Calculated properties

## CoNiSn$_4$ (P4/nmm, no. 129)
PBE results
ΔE$_f$: -0.12 eV atom⁻¹

## MnFe$_2$Ni$_9$ (P$\bar{3}$m1, no. 164), [11$\bar{2}$0] axis strained uniaxially by +1.5%
PBEsol results
net magnetization: 1.20 μB per atom

## delta-WN (P$\bar{6}$m2, no. 187)
PBE results
ΔE$_f$: -0.09 eV atom⁻¹
observed: formation enthalpy = -24.5 kJ/mol (δ, WC-type, 298 K)

## BiCl (C2/m, no. 12)
LDA results
atomic volume: 29.1 Å^3/atom

## Cd$_6$ZnSeTe$_6$ (Cm, no. 8)
PET-OMAD-S (machine-learned potential) results
min. optical phonon freq. at Γ (imag. as negative): 30.67 cm-1

## ordered Sn$_{0.5}$Ge$_{0.4}$Si$_{0.1}$ (Cm, no. 8)
PET-OMat-S (machine-learned potential) results
remark: without LO-TO splitting
highest optical phonon frequency at Γ: 339 cm-1

## AuIn$_4$ (Ccce, no. 68)
MACE-MPA-0 (machine-learned potential) results
bulk modulus K: 42 GPa

## InAsS$_4$, 2D sheet, in-plane ε$_{xx}$ = ε$_{yy}$ = +1%
revPBE results
workfunction: 6.13 eV

## WMoTe4, sheet
r2SCAN results
remark: doubtful: it includes the strain energy of another functional's geometry
ΔE$_f$: -0.19 eV atom⁻¹

## WSSe, 2D sheet, uniaxially strained by +4% along a shortest lattice vector, transverse dimensions unchanged
GFN1-xTB (tight binding) results
strain energy: 15.32 meV atom⁻¹
σ$_{2D}$ (uniaxial, tensile positive): 3.823 N/m

## CoCu$_3$Al$_8$ (C2, no. 5), biaxially strained by +1.5% in the (001) plane
PBEsol results
unit cell dimension a: 7.680 Å
b-axis length: 6.060 Å
length of lattice vector c: 7.574 Å
mass density: 4.497 g/cm³
average nearest-neighbor distance: 2.453 Å
minimum first-shell distance around Al: 2.450 Å

## Hf$_2$TiS$_3$Se$_3$ (Cm, no. 8), biaxially strained by -0.75% in the (001) plane
PET-MAD-S 1.6+D3(BJ) (machine-learned potential) results
atomic volume: 22.3 Å^3/atom

## Sr$_2$HfPbO$_6$ (Fm$\bar{3}$m, no. 225)
RPBE results
m$_e$*: 0.32 m_e

## KFe$_2$Hg$_9$ (P6/mmm, no. 191)
LDA results
net magnetization: 0.46 μB per atom

## ordered CsPbCl$_{2.5}$Br$_{0.5}$ (Cmmm, no. 65)
PBE results
calculated VBM–CBM gap: 1.97 eV

## CuPbF$_6$ (P$\bar{1}$, no. 2), [001]–[100] shear strain: +0.75%
PBEsol results
max. atomic spin moment m$_s$: 0.765 Bohr magnetons
strain energy: 0.095 meV atom⁻¹
shear stress σ$_s$: 0.253 GPa

## Nb$_4$Hf$_2$C$_3$ (C2/m, no. 12)
PET-OMAD-S (machine-learned potential) results
atomic volume: 14.5 Å^3/atom

## Al3As2Sb (P3m1), +1% biaxial strain in the (0001) plane, other dimensions held
r2SCAN results
average nearest-neighbor distance: 2.516 Å
minimum first-shell distance around Sb: 2.608 Å
distance from Sb to its farthest first-shell neighbor: 2.681 Å

## LaYO3 (P3m1)
HSEsol results
calculated min. direct gap: 5.274 eV

## PtCu$_3$ (Pm$\bar{3}$m, no. 221)
PBEsol results
remark: doubtful
mean Fermi velocity ⟨v$_F$⟩: 5.784 10⁵ m/s

## Ru$_2$Mo (C2/c, no. 15)
PET-MAD-S 1.6 (machine-learned potential) results
ΔE$_f$: 0.01 eV atom⁻¹

## ZnTe, biaxially strained by -1% in the (001) plane
HSE06@PBE results
calculated VBM–CBM gap: 1.92 eV
observed: unstrained ZnTe (F-43m): band gap = 2.26 eV (bulk)

## TiFeO3 (R3c), +0.5% biaxial strain in the (0001) plane
PBE results
max. atomic spin moment m$_s$: 3.442 Bohr magnetons
strain energy: 0.266 meV atom⁻¹
mean in-plane stress (negative in compression): 1.387 GPa
observed: unstrained TiFeO3 (ilmenite, R-3): ordered moment = 4 μB (for Fe)

## RbYS$_2$ (R$\bar{3}$m, no. 166), biaxially strained by -1% in the (11$\bar{2}$0) plane
PET-OMAD-S (machine-learned potential) results
strain energy: 1.614 meV atom⁻¹
mean in-plane stress (negative in compression): -0.996 GPa